First-principles data

| Compound | Symmetry | System | Theory | Remark | Result |
|---|---|---|---|---|---|
| bond-switch-generated a-SiO2 of normal density | - | reaction Si-O + HF → Si-F + H-O of one molecule with one Si-O bond, once the molecule has reacted with one 1.62 Å bond between the attacked Si (bonded to 4 O) and the leaving O (bonded to 2 Si, bond angle 122°), selected for its low transition state | r2SCAN+rVV10 | the glass is a bond-switching model; the attacked bond doesn't fully break | Si–O distance (attacked atom to leaving atom) 1.83 Å; Si···F separation of the attacked centre and the guest molecule's F 1.65 Å; distance of the transferred hydrogen atom from the molecule's fluorine atom 2.15 Å; O(leaving)–H(transferred) distance 0.99 Å |
| amorphous In-Ga-Zn oxide (In:Ga:Zn = 5:1:6) | - | Zn atom (bonded to 4 O at 1.90 to 2.01 Å) (the lower in coupling of 2 such), defect-free, quenched sample 4 | r2SCAN meta-GGA | such values missed their lab check; a learned potential made the glass; the sign means little, as η is near 1 | C_Q (e²qQ/h) of ⁶⁷Zn -21.0 MHz; EFG tensor asymmetry 1 |
| single Co adatom on a free-standing h-BN monolayer containing a single N vacancy | - | - | rev-vdW-DF2 on r2SCAN+rVV10 geometries | the same calculation in r2SCAN+rVV10 missed its lab check | binding energy at the most stable site, relative to the free atom (positive = bound) 5.49 eV; relative energy of the permeation transition state (reference: isolated atom) -2.45 eV; energy at the most stable site relative to an adatom on the pristine sheet -4.93 eV; saddle-point energy for permeation through the sheet, relative to an adatom on the pristine sheet -1.89 eV |
| Si | Fd-3m | in tension along [110], other stresses relaxed | RPBE | - | true stress at 1% elongation 1.53 GPa; true stress at 2.5% elongation 3.70 GPa; true stress at 5% elongation 7.03 GPa; true stress at 7.5% elongation 9.95 GPa; true stress at 10% elongation 12.4 GPa; true stress at 12.5% elongation 14.5 GPa |
| the reaction cyclo[CH2CHCHCHCHCH]* → C6H6* + H* on Si-terminated hexagonal MoSi2(10-11) | - | - | optB88-vdW//rev-vdW-DF2 | the same calculation in rev-vdW-DF2 missed its lab check | activation barrier relative to the adsorbed reactant 0.87 eV |
| non-crystalline HfO2 with 6.7 surface OH groups per square nanometer | - | reaction O-H* + Hf(NMe2)4 → O-Hf(NMe2)3* + HNMe2 (Hf(NMe2)4 = tetrakis(dimethylamido)hafnium) at a full inhibitor layer of bis(dimethylamino)dimethylsilane (bound by SiMe2(NMe2)2 + H* → SiC4H12N* + C2H7N; 1.7 per nm²), in-plane cell area 1.19 nm², pressure of the gas 10 Pa | transition-state theory on HSE06-D3(BJ)//r2SCAN+rVV10 | not checked against measurements; from a constrained structure, not a true saddle; includes a rearrangement of the surface; one patch of a glass that a learned potential made; the top may be a constrained point on the way into the layer; with estimated vibrations | common logarithm of the net per-site reaction rate in s⁻¹ at 150 °C, competition from other reactions ignored -10.7; common logarithm of the net per-site reaction rate in s⁻¹ at 250 °C, competition from other reactions ignored -10.2; common logarithm of the net per-site reaction rate in s⁻¹ at 350 °C, competition from other reactions ignored -9.8 |
| an isolated pair of neutral La and Os atoms | - | lowest electronic state found, the interaction energy over the bare nuclei's repulsion | scalar-relativistic r2SCAN | not checked against measurements | screening function at an interatomic distance of 0.4 Å 0.0574; screening function at an interatomic distance of 0.45 Å 0.0449; screening function at an interatomic distance of 0.5 Å 0.0359; screening function at an interatomic distance of 0.6 Å 0.0237; screening function at an interatomic distance of 0.7 Å 0.0158; screening function at an interatomic distance of 0.8 Å 0.0107 |
| amorphous InGaZnO4 of low density (4.75 g/cm³) | - | In atom (neighbours O at 2.09, 2.16, 2.19 and 2.27 Å; H at 1.79 Å; nearest metal Ga at 2.99 Å; 1.79 Å from the defect) at an O vacancy holding two H (charge 0; as two H on metals; the missing O was bonded to 2 In, 1 Ga and 1 Zn; nearest metals In at 2.0 Å, Ga at 2.3 Å, In at 2.5 Å, Zn at 2.5 Å and Zn at 3.4 Å) | r2SCAN ΔSCF | not checked against measurements; a learned potential made the glass | In 3d chemical shift in binding energy, referenced to the average of all In sites in the defect-free film 0.23 eV |
| 5-atom W cluster on TiN(111), with a full layer of O in the places of the next N, and H on one O in three | - | best structure from the search, no reaction with the substrate | r2SCAN+rVV10 | this method missed its lab check; rests on an intact structure that is metastable against reacting with the surface; an idealized termination | binding energy per atom relative to isolated adatoms (positive = bound) 2.31 eV; energy to remove one atom from the cluster as an isolated adatom 4.08 eV; E_form per atom (vs. bulk metal) 3.52 eV; Eb = (E_slab + n E_atom − E_cluster/slab)/n 4.83 eV; E_frag (3 + 2 atoms, fragments adsorbed) 5.75 eV |
| gaseous ZnMe(hmds) | - | hmds: bis(trimethylsilyl)amido | PBE0-D3(BJ) | - | dipole moment 0.56 D; orbital energy of the HOMO -6.67 eV; computed frontier orbital energy gap 6.21 eV; E_ZPE 692.6 kJ mol⁻¹; S°_298 604 J/(mol K); calculated harmonic wavenumber of the strongest IR absorption band 1008 cm^-1 |
| one Ca interstitial in organosilicate glass (SiCOH) with one CH3 per Si | - | q = 0, ensemble mean over amorphous models, lowest-energy site in each | r2SCAN meta-GGA | this method missed its lab check; the glass is a bond-switching model | nearest-neighbour distance from Ca 2.11 Å |
| one Au atom on free-standing monolayer 1H-WS2 with a vacancy of one W and three of its S neighbours (cut from the upper face) | - | - | HSE06+rVV10 on r2SCAN+rVV10 geometries | not checked against measurements; leaving the opening costs more | ΔE‡ for passage through the sheet from the most stable site 0.64 eV |